First-principles data

crystal	system	functional	remark	result
the aqueous cleavage of the Ge-Si bond of GeH2(SiH3)-SiH3 (a cluster model of SiGe) by OH⁻	2 further explicit waters, etchant at 1 mol/L, direct path with no adduct	PBE0-D3(BJ)/SMD//B3LYP-D4	this method missed its lab check; ωB97M-V's barriers for Ge and SiGe are far above those from measured etch rates	activation free energy at 25 °C (largest rise from the reactants or any earlier minimum) 102.8 kJ/mol; per-bond log10 TST rate (rate in s⁻¹) for 1 M etchant at T = 25 °C -5.2
aqueous cleavage of the Si-H bond of Si-H at a corner of a ten-atom cage cut from silicon and capped with H, as on a (111) face (a cluster model of silicon) by HF2⁻ with NH4⁺	1 M pre-complexed etchant, +3 explicit H2O, associative route, alternative to the lowest route found	ωB97M-V/SMD//B3LYP-D4	this method missed its lab check	activation free energy at 25 °C (largest rise from the reactants or any earlier minimum) 126.8 kJ/mol
the aqueous cleavage of the Si-O bond of Si(OH)3-OC(O)CH3 (a cluster model of deposited SiO2) by water	3 further explicit waters, in pure water, associative path	ωB97M-V/SMD//B3LYP-D4	this method missed its lab check; rough, as its top isn't a saddle	activation free energy at 25 °C (largest rise from the reactants or any earlier minimum) 46.6 kJ/mol; log10 of the reaction rate per bond in 1/s from the Eyring equation for pure water at 25 °C 4.6
rupture of the Si–N bond of Si(CH3)2(NH2)-NHSiH3 (a molecular model of SiCN) in water on attack by HO2⁻ (whose O–O linkage stays intact)	explicit solvation by 3 further H2O, 1 mol dm⁻³ etchant, by an associative mechanism	ωB97M-V/C-PCM//B3LYP-D4	this method missed its lab check; ωB97M-V's Si-N barriers are far below those from measured etch rates	activation free energy at 25 °C (largest rise from the reactants or any earlier minimum) 85.9 kJ/mol; per-bond log10 TST rate (rate in s⁻¹) for 1 M etchant at T = 25 °C -2.3
Cd-Se bond-breaking step in wet etching of CdSe (modeled by the Cd(OH)(H2O)2-SeH cluster) by liquid water	3 extra explicit H2O, pure water, hydrolysis reaction	ωB97M-V/C-PCM//B3LYP-D4	this method missed its lab check; the metal has fewer neighbors than in many solids, so may react far more easily than its film; the metal may hold too few waters; ωB97M-V's barriers on metals are below measured ones	activation free energy at 25 °C (largest rise from the reactants or any earlier minimum) 64.9 kJ/mol; log10 of the reaction rate per bond in 1/s from the Eyring equation for pure water at 25 °C 1.4
the aqueous oxidation of the Si-Si bond of Si(OH)F-Si on an edge of a ten-atom cage cut from silicon and capped with H, as on a (100) face (a cluster model of silicon) by H2O2 with HF	3 further explicit waters, etchant at 1 mol/L, its parts already together, multistep oxidation	ωB97M-V/SMD//B3LYP-D4	this method missed its lab check	activation free energy at 25 °C (largest rise from the reactants or any earlier minimum) 63.3 kJ/mol; log₁₀(k_TST/s⁻¹) per bond (25 °C, [preassociated etchant] = 1 M) 1.7
aqueous cleavage of the Si-O bond of Si(OSiH3)2(CH3)-OSiH3 (a cluster model of a low-k organosilicate) by water (helped by F⁻)	explicit solvation by 3 further H2O, 1 mol dm⁻³ etchant, by an associative mechanism	LC-ωPBE-D3(BJ)/SMD//B3LYP-D4	this method missed its lab check	activation free energy at 25 °C (largest rise from the reactants or any earlier minimum) 93.7 kJ/mol; per-bond log10 TST rate (rate in s⁻¹) for 1 M etchant at T = 25 °C -3.6
aqueous cleavage of the Si-O bond of Si(CH3)2(OH)-OH (a cluster model of a low-k organosilicate) by OH⁻	explicit solvation by 3 further H2O, 1 mol dm⁻³ etchant, by an associative mechanism	LC-ωPBE-D3(BJ)/SMD//B3LYP-D4	this method missed its lab check	activation free energy at 25 °C (largest rise from the reactants or any earlier minimum) 70.4 kJ/mol; per-bond log10 TST rate (rate in s⁻¹) for 1 M etchant at T = 25 °C 0.5
breaking of the Si-N bond of the SiN_x model cluster Si(NH2)(OH)2-N(SiH3)2 by the H3PO4/H3O⁺ pair in water	associative mechanism, 3 additional explicit waters, preformed etchant complex at 1 mol/L	ωB97M-V/C-PCM//B3LYP-D4	this method missed its lab check; probably overstates the barrier, as another protonated group would leave first; ωB97M-V's Si-N barriers are far below those from measured etch rates	activation free energy at 25 °C (largest rise from the reactants or any earlier minimum) 56.7 kJ/mol; log₁₀(k_TST/s⁻¹) per bond (25 °C, [preassociated etchant] = 1 M) 2.9
Ge-N cleavage by F⁻(aq) in GeF3-NHGe(OH)3 (oxidized Ge nitride surface, cluster model)	explicit solvation by 3 further H2O, 1 mol dm⁻³ etchant, by an associative mechanism	LC-ωPBE-D3(BJ)/SMD//B3LYP-D4	this method missed its lab check	activation free energy at 25 °C (largest rise from the reactants or any earlier minimum) 51.8 kJ/mol; per-bond log10 TST rate (rate in s⁻¹) for 1 M etchant at T = 25 °C 3.7
aqueous cleavage of the Si-H bond of Si(OH)-H on an edge of a ten-atom cage cut from silicon and capped with H, as on a (100) face (a cluster model of silicon) by OH⁻ with N(CH3)4⁺	1 M pre-complexed etchant, +3 explicit H2O, associative route, alternative to the lowest route found	ωB97M-V/SMD//B3LYP-D4	this method missed its lab check	activation free energy at 25 °C (largest rise from the reactants or any earlier minimum) 52.8 kJ/mol
splitting of the silicon model compound SiF3-Si(OH)3 at the Si-Si bond by the F⁻ anion in water	explicit solvation by 3 further H2O, 1 mol dm⁻³ etchant, by an associative mechanism	ωB97M-V/C-PCM//B3LYP-D4	this method missed its lab check	activation free energy at 25 °C (largest rise from the reactants or any earlier minimum) 90.4 kJ/mol; per-bond log10 TST rate (rate in s⁻¹) for 1 M etchant at T = 25 °C -3.0